DFT results

## monoclinic In2TeS in P21/m
SCAN results
remark: doubtful: it includes the strain energy of another functional's geometry
energy per atom referenced to the Fmmm atomic arrangement: -9.052 meV atom⁻¹

## orthorhombic Ti4Si3Ge in Pmmm
LDA results
remark: doubtful: it includes the strain energy of another functional's geometry
energy per atom referenced to the Fmmm atomic arrangement: -2.285 meV atom⁻¹